MACE-MPA-0 (machine-learned potential) predicts that the (110) surface of NbPt2 in Immm (6.8 Å film) has a surface energy of 1.82 J/m².
r2SCAN+rVV10 predicts that platinum incorporated on the rhodium sublattice (site 2 of 3) in orthorhombic Ni1 Rh4 Sb3 Sr2 in C222, No. 21 (1 in 12) has a density of states within about 0.4 eV of the Fermi level of 0.720 states/eV per atom, a spin polarisation near the Fermi level of -14.40 %, a net spin moment of the cell of 3.262 μB and a largest spin moment on one atom of 0.835 μB.
HISS gives the (010) surface of Sc2RuGeSi in C2/m (6.1 Å film) a work function of 4.08 eV.
PET-OMAD-S (machine-learned potential) gives Ba2AgCu in P21/m (remark: without LO-TO splitting) a highest zone-center phonon frequency of 122 cm⁻¹.
HSEsol gives V2Al3 in P4/m a density of states within about 0.4 eV of the Fermi level of 0.432 states/eV per atom.
DFT-PBEsol predicts that a tetragonal Cu1 Ni1 P2 Sr1(100) slab in I-4m2, No. 119 (8.0 Å film) has a work function of 3.55 eV.
HSEsol gives antimony incorporated on the silicon sublattice in tetragonal dizirconium silicide in I4/mcm, No. 140 (1 in 8) a density of states within about 0.4 eV of the Fermi level of 0.356 states/eV per atom.
SG4 gives a hexagonal Ga3 Pt1 Sn2 Y3(10-10) slab in P-62m, No. 189 (18.8 Å film) (remark: doubtful: it includes the strain energy of another functional's geometry) a surface energy of 0.91 J/m².